Computed values

| formula | system | theory | remark | passivation reaction energy (negative if exothermic) exchanging atoms with Cl2 molecules (Fermi level at mid-gap of amorphous HfO2) [eV] | passivation reaction energy (negative if exothermic) from HCl, releasing 1/2 H2 (Fermi level at mid-gap of amorphous HfO2) [eV] |
|---|---|---|---|---|---|
| near-interfacial V_O defect with one Cl atom added, a-HfO<sub>2</sub> on a-SiO<sub>2</sub> | 5.5 angstroms inside the HfO<sub>2</sub> (amorphous) from interface 1 | HSE06 | one site in one model; a lower structure may be missing; not checked against measurements | -1.80 | -0.82 |